First-principles data

- amorphous Si3N4 with 4.3×10¹⁴ cm⁻² NH2 and 4.3×10¹⁴ cm⁻² NH, reaction N-H* + Hf(MeCp)2Me(OMe) → N-Hf(MeCp)2Me* + MeOH (Hf(MeCp)2Me(OMe) = methoxo(methyl)bis(methylcyclopentadienyl)hafnium), 1.16 nm² cell: r2SCAN+rVV10 (remark: one patch of a glass that a learned potential made; the slab has a lower form) Bader charge of the reacting H atom at the transition state 0.59 e, Bader charge of the reacting Hf atom at the transition state 2.26 e, Bader charge of the reacting O atom at the transition state -1.24 e
- a-HfO2 (6.7 OH/nm²), reaction C5HF6O2* + H* → Hhfac at a full inhibitor layer of hexafluoroacetylacetone (enol) (bound by Hhfac + OH* → C5HO2F6* + H2O; 2.5 per nm²), 1.19 nm² cell: r2SCAN+rVV10 (remark: one patch of a glass that a learned potential made) Bader charge of the reacting H atom at the transition state 0.68 e